First-principles data

We ran WC on orthorhombic Ta2NbMoP4 (No. 25) and found that its density of states within about 0.2 eV of the Fermi level is 0.355 states/eV per atom.
When orthorhombic TaMo5 (No. 65) (biaxially strained by +2% in the (001) plane) is calculated with AM05, the density of states within about 0.2 eV of the Fermi level is 0.520 states/eV per atom.
We ran DFT (r2SCAN) on orthorhombic IrPtSi2 (No. 26) and found that its density of states within about 0.2 eV of the Fermi level is 0.131 states/eV per atom.
When cubic HfMoV4 (No. 216) is calculated with hybrid DFT (HSE06), the density of states within about 0.2 eV of the Fermi level is 1.153 states/eV per atom, the elastic constant C11 is 150.9 GPa, the elastic constant C12 is 227.1 GPa and the elastic constant C44 is 25.28 GPa.
We ran DFT-LDA on B11 TiAg (+0.8% [110] uniaxial strain) and found that its density of states within about 0.2 eV of the Fermi level is 0.505 states/eV per atom and its mean Fermi velocity is 3.651 10⁵ m/s.
We ran WC on Ca2Rh3Al (R-3m) and found that its density of states within about 0.2 eV of the Fermi level is 0.516 states/eV per atom.
We ran hybrid DFT (HSE06) on cubic TiAg2In (No. 216) (at the lattice parameters of ZrAg2In) and found that its density of states within about 0.2 eV of the Fermi level is 0.517 states/eV per atom and its mean Fermi velocity is 3.854 10⁵ m/s.
We ran DFT (PBEsol) on tetragonal Nb2MoZn (No. 123) and found that its density of states within about 0.2 eV of the Fermi level is 0.510 states/eV per atom, its shear modulus (Hill average) is 78.82 GPa, its Young's modulus (Hill average) is 207.7 GPa, its elastic constant C11 is 307.2 GPa, its elastic constant C12 is 143.4 GPa and its elastic constant C13 is 142.9 GPa.
When tetragonal IrNiCu (No. 107) is calculated with DFT (r2SCAN), the density of states within about 0.2 eV of the Fermi level is 1.232 states/eV per atom and the mean Fermi velocity is 2.705 10⁵ m/s.
When trigonal SnGeSi (No. 164) (biaxially strained by +1.5% in the (0001) plane) is calculated with DFT (r2SCAN), the density of states within about 0.2 eV of the Fermi level is 0.031 states/eV per atom, the energy relative to the unstrained cell is 4.980 meV/atom and the mean in-plane stress, positive in tension is 2.123 GPa.
When orthorhombic Ni2Al (No. 36) is calculated with DFT-LDA, the density of states within about 0.2 eV of the Fermi level is 0.714 states/eV per atom.
We ran r²SCAN+rVV10 on BaIr2Ru (R3m) and found that its density of states within about 0.2 eV of the Fermi level is 1.174 states/eV per atom and its mean Fermi velocity is 2.678 10⁵ m/s.
When tetragonal TiMoRu3Co3 (No. 99) is calculated with revTPSS, the density of states within about 0.2 eV of the Fermi level is 1.115 states/eV per atom.
When rhombohedral BaCu2In (No. 166) (at the lattice parameters of BaPt2In) is calculated with r²SCAN+rVV10, the density of states within about 0.2 eV of the Fermi level is 0.585 states/eV per atom and the mean Fermi velocity is 5.043 10⁵ m/s.
We ran SCAN on FeSi-type PtAl and found that its density of states within about 0.2 eV of the Fermi level is 0.185 states/eV per atom.
When trigonal Sc2HfN3 (No. 164) is calculated with DFT (PBEsol), the density of states within about 0.2 eV of the Fermi level is 0.174 states/eV per atom, the shear modulus (Hill average) is 180.2 GPa, the Young's modulus (Hill average) is 430.0 GPa, the elastic constant C11 is 475.9 GPa, the elastic constant C12 is 111.2 GPa and the elastic constant C13 is 117.0 GPa.
When tetragonal Al2Si (No. 129) is calculated with HSE12s, the density of states within about 0.2 eV of the Fermi level is 0.356 states/eV per atom.
We ran DFT (PBEsol) on rhombohedral Al4P3Sb (No. 160) (+2.4% [0001] uniaxial strain) and found that its density of states within about 0.2 eV of the Fermi level is 0.074 states/eV per atom, its energy relative to the unstrained cell is 5.058 meV/atom and its uniaxial stress, positive in tension is 3.016 GPa.
We ran r²SCAN+SOC on moncheite (PtTe2) (+1% [11-20] uniaxial strain) and found that its density of states within about 0.2 eV of the Fermi level is 0.392 states/eV per atom, its mean Fermi velocity is 4.864 10⁵ m/s, its energy relative to the unstrained cell is 0.888 meV/atom and its uniaxial stress, positive in tension is 1.052 GPa.
When B19 TiPd (No. 51) (shear strain of +3.38% between the [001] and [100] directions) is calculated with OFR2, the density of states within about 0.2 eV of the Fermi level is 1.090 states/eV per atom, the mean Fermi velocity is 3.109 10⁵ m/s, the energy relative to the unstrained cell is 1.823 meV/atom and the shear stress is 1.258 GPa.
We ran DFT-LDA on trigonal Ca3Ag2 (No. 164) and found that its density of states within about 0.2 eV of the Fermi level is 0.862 states/eV per atom.
When tetragonal NbCrN (No. 129) is calculated with DFT-LDA, the density of states within about 0.2 eV of the Fermi level is 0.372 states/eV per atom.
We ran HISS on tetragonal ScZrSi2As2 (No. 99) and found that its density of states within about 0.2 eV of the Fermi level is 0.365 states/eV per atom.
We ran DFT (PBEsol) on Si3C (P3m1) (at 20 GPa) and found that its density of states within about 0.2 eV of the Fermi level is 0.290 states/eV per atom, its mean Fermi velocity is 9.298 10⁵ m/s, its Drude plasma energy (mean over directions) is 8.449 eV, its Drude plasma energy (in the basal plane) is 8.816 eV, its Drude plasma energy (along c) is 7.663 eV and its resistivity times mean free path, ρλ (mean over directions) is 7.815 10⁻¹⁶ Ω m².
When IrB4 (R-3m) (on the lattice of NiB4) is calculated with TM, the density of states within about 0.2 eV of the Fermi level is 0.395 states/eV per atom.
When HfSc2Ru3 (P4/mmm) is calculated with DFT (r2SCAN), the density of states within about 0.2 eV of the Fermi level is 0.546 states/eV per atom, the Drude plasma energy (mean over directions) is 6.516 eV, the Drude plasma energy (in the basal plane) is 6.570 eV, the Drude plasma energy (along c) is 6.408 eV, the resistivity times mean free path, ρλ (mean over directions) is 8.780 10⁻¹⁶ Ω m² and the resistivity times mean free path, ρλ (in the basal plane) is 8.699 10⁻¹⁶ Ω m².
When cubic HfPdCuGa (No. 216) is calculated with DFT-LDA, the density of states within about 0.2 eV of the Fermi level is 0.368 states/eV per atom and the mean Fermi velocity is 5.190 10⁵ m/s.
When trigonal Fe2Si (No. 164) is calculated with hybrid DFT (HSE06) (remark: doubtful: the cell's symmetry or starting geometry may have kept it from a lower structure), the density of states within about 0.2 eV of the Fermi level is 0.431 states/eV per atom and the spin polarisation near the Fermi level is -50.11 %.
We ran DFT-LDA on tetragonal Ni5SbTe2 (No. 139) (under 8 GPa) and found that its density of states within about 0.2 eV of the Fermi level is 0.649 states/eV per atom.
When cubic ZrNbMoPd (No. 216) is calculated with TM, the density of states within about 0.2 eV of the Fermi level is 0.823 states/eV per atom and the mean Fermi velocity is 3.603 10⁵ m/s.
We ran WC on tetragonal LaZn2P2 (No. 139) and found that its density of states within about 0.2 eV of the Fermi level is 0.310 states/eV per atom.
When tetragonal TiZrSn2P2 (No. 99) is calculated with DFT (r2SCAN), the density of states within about 0.2 eV of the Fermi level is 0.479 states/eV per atom.